PBEsol run on Mn2Au3Al (P4mm) finished: lowest q = 0 optical phonon frequency ν_opt (minus sign if imaginary) = 60.48 cm^-1
MACE-MPA-0 (machine-learned potential) run on (0001)-oriented Ni3Al surface (P63/mmc, hexagonal), 8.1 Å film finished: surface formation energy = 2.06 J/m²